First-principles data

- bare Cu(100), ordered monolayer of the alcohol C10H5F17O (R-OH → RO* + ½ H2, R = 1H,1H,2H,2H-perfluorodecyl): optB88-vdW on rev-vdW-DF2 geometries (remark: not checked against measurements; a small difference, which magnifies errors) reaction energy per additional molecule as coverage goes from 2.25 to 2.63 nm⁻² (negative if favourable) -1.7 eV, reaction energy per additional molecule as coverage goes from 2.63 to 3.16 nm⁻² (negative if favourable) -1.5 eV
- the reaction Mo(HI)(NH)I* → Mo(NH)I* + HI* on Mo/N-terminated β-Mo2N(001): harmonic transition-state theory on optB88-vdW//rev-vdW-DF2 (remark: the same calculation in rev-vdW-DF2 missed its lab check on barriers; the program warned about an electronic state) log10 kf(200 °C) in s⁻¹ 12.6, log10 kf(300 °C) in s⁻¹ 12.6, log10 kf(400 °C) in s⁻¹ 12.7, log10 of the backward rate constant in site⁻¹ s⁻¹ at 300 °C and unit coverages 9.6
- α-cristobalite SiO2(101) with 4.9 Cl per nm², surface Cl atom (bonded to Al of the adsorbate; 0.6 Å above the adsorbate-free surface's top heavy atom) beside reacted AlMe2Cl (split into CH3AlCl2 (with Cl from the slab, on Cl) and CH3 (on Si)), coverage 0.61 per nm²: PBEsol ΔSCF on r²SCAN+rVV10 geometries (remark: its lab check passed, but had no case like this; other products may be lower) EB(Cl 2p3/2) (adsorbate-free surface E_vac = 0, calibrated to one experimental line) 204.57 eV
- the gas-phase reaction Al(CH3CH(CH3)O)(CH3)2 + Si(OH)2(OSiH3)2 → Al(OSi(OH)(OSiH3)2)(CH3)2 + CH3CH(CH3)OH, second reactant: a molecular model of a geminal silanol; surface modeled: silica: collision-limit rate theory on ωB97M-V//ωB97X-D3(BJ) (remark: not checked against measurements; no saddle was found, and the real rate may be far lower; the pair has a much lower bound form, so the molecule may stay on the site instead; the new group bends back onto the metal, which a surface may not allow) log10 of an upper limit on the rate constant (cm³ molecule⁻¹ s⁻¹) at 100 °C in the high-pressure limit -9.6, log10 of an upper limit on the rate constant (cm³ molecule⁻¹ s⁻¹) at 200 °C in the high-pressure limit -9.5, log10 of an upper limit on the rate constant (cm³ molecule⁻¹ s⁻¹) at 300 °C in the high-pressure limit -9.5, log10 of an upper limit on the rate constant (cm³ molecule⁻¹ s⁻¹) at 400 °C in the high-pressure limit -9.5
- W in place of Hf at the 180° domain wall on (100) in polar orthorhombic (Pca21) HfO2, with the tetragonal pattern reversed and the polar layers in register, charge +2, defect at (0, 0, 0) of the non-polar parent's cell, one defect per 51 Å² of wall, wall moving with oxygen crossing the cation plane: r²SCAN on r²SCAN+rVV10 geometries (remark: not checked against measurements) clean-wall barrier for an equal wall area 0.090 eV
- monoclinic ZrO₂, chromium substitutional on zirconium (Cr_{Zr}), charge +1, spin 1/2, about C1 symmetry, nucleus: Cr with 6 O at 1.62 to 2.28 Å, part of the defect and with the most spin: HSE06 (remark: transition-metal guests' couplings missed their lab check; the orbital term is left out, and may be large) Fermi contact hyperfine coupling of ⁵³Cr 26.9 MHz, anisotropic hyperfine constant b of ⁵³Cr (A∥ = a + 2b) 27.5 MHz
- Si(100)-(2×1):H with H–Si–Si–H dimers, O atom (bonded to H, and to Si of the surface) of intact adsorbed OH, coverage 0.85 per nm²: HSE06 ΔSCF on r²SCAN+rVV10 geometries (remark: not checked against measurements; a bond of the surface opens) O 1s binding energy shift relative to O bonded to 2 H in gas-phase H₂O -3.13 eV
- MoP (P-6m2), Os on P's site: r²SCAN q_Bader(Os) -0.53 e, Os magnetic moment 0 Bohr magnetons, relaxation volume 7.3 Å³, closest Os-Mo contact 2.44 Å, closest Os-P contact 2.57 Å
- one Zr adatom on TiN(111) fully covered with NH at the bulk-continuation N sites: r²SCAN+rVV10 (remark: the adatom is metastable, as it's lower once it enters or rearranges the surface; it has partly or wholly broken a bond of the surface; an idealized termination) adatom–H bond length (shortest) at the most stable site 1.95 Å, elevation above the unadsorbed surface's outermost atom at the energetically lowest site 0.27 Å, Bader charge at the most stable site 2.17 e, Hirshfeld spin moment (absolute value) of the adsorbed atom at its global-minimum adsorption site 0.00 Bohr magnetons
- reaction MoO2(acac)2* → MoO(acac)2* + O* on Mo(321) precovered with 5.4 CO per nm², 1.67 nm² cell, acac: acetylacetonate: harmonic transition-state theory on r²SCAN+rVV10//rev-vdW-DF2 (remark: the same calculation in rev-vdW-DF2 missed its lab check on clean surfaces' barriers; the surface itself rearranges; the layer rearranges into a higher form than its reference, and a lower one may exist; may be too fast, as any rise to the separated fragments isn't counted) log10 kf(200 °C) in s⁻¹ 6.9, log10 kf(300 °C) in s⁻¹ 8.1, log10 kf(400 °C) in s⁻¹ 9.0, log10(reaction probability per collision from the gas) at 300 °C, site blocking by the layer ignored 0.0
- In-Ga-Zn oxide (amorphous, 2:1:3 metal atomic ratio), Zn atom (bonded to 4 O; 3.50 Å from the defect) at interstitial H (charge +1; as a hydroxyl; nearest metals Ga at 2.5 Å, In at 2.5 Å, Ga at 2.8 Å, Zn at 2.9 Å and In at 2.9 Å): HSE06 on r²SCAN geometries (remark: such values missed their lab check; a learned potential made the glass) ⁶⁷Zn quadrupolar coupling constant C_Q -19.9 MHz
- ceria (CeO₂), selenium substitutional on oxygen (Se_{O}), in the growth that favours it most, with chemical potentials relative to the elements of 0 eV for Se and -2.57 eV for O: r²SCAN with HSE06 band edges (remark: an unsure finite-size correction; not checked against measurements) charge-state +6 formation energy (EF at the VB maximum) -8.32 eV, charge-state +5 formation energy (EF at the VB maximum) -5.70 eV
- reaction TiCpCl3* → TiCpCl2* + Cl* on Al-terminated γ-TiAl(110) precovered with 6.6 H per nm², 1.37 nm² cell: r²SCAN+rVV10//rev-vdW-DF2 (remark: the same calculation in rev-vdW-DF2 missed its lab check on clean surfaces' barriers; the energy of spin polarization is rev-vdW-DF2's; counts from the reactant's rearranged layer; the top may be too high, as its layer is in a higher form than the reactant's; the slab's lower magnetic state isn't used) transition-state energy relative to the gas-phase reactant -1.78 eV
- additional He atom in a-W₂N, mean over cells, without zero-point energy: PBEsol on rescaled r²SCAN geometries (remark: not checked against measurements; a cell of the glass isn't fully settled; a learned potential made the glass) lowest solution energy per atom vs. He gas 0.96 eV
- amorphous GaZnO_x (Ga/Zn = 2/1), 48 Ga atoms, defect-free, quenched sample 6: r²SCAN (remark: not checked against measurements; a learned potential made the glass) average initial-state chemical shift in Ga 1s binding energy for the 39 sites that are 4-fold coordinated by oxygen, referenced to the mean over all gallium sites 0.00 eV, average initial-state chemical shift in Ga 1s binding energy for the 8 sites that are 5-fold coordinated by oxygen, referenced to the mean over all gallium sites -0.05 eV
- InAlP₂ (P4̄m2, No. 115), tantalum at an interstitial site (Taᵢ): HSE06 (remark: a lower state may be missing; this method missed its lab check on levels) emission FWHM at 300 K for hole capture in charge state +1 0.23 eV